Compound, System, Method, Result
zinc blende AlN with Ga on 16.7% of the cation sites and Lu on 16.7% of the cation sites, "stress-free, one quasi-random Al32Ga8Lu8N48 cell", r2SCAN+rVV10, mean atomic charge of Al from Bader analysis 2.49 e; mean atomic charge of Lu from Bader analysis 1.91 e; mean atomic charge of Ga from Bader analysis 1.60 e; mean atomic charge of N from Bader analysis -2.24 e
planar-constrained hexagonal h-AlN with 2.08% of the cations replaced by Li and 4.17% by Hf, "stress-free, Al45Hf2LiN48 SQS supercell, one configuration", r2SCAN+rVV10, mean atomic charge of Al from Bader analysis 2.53 e; mean atomic charge of Hf from Bader analysis 2.35 e; mean atomic charge of Li from Bader analysis 0.87 e; mean atomic charge of N from Bader analysis -2.48 e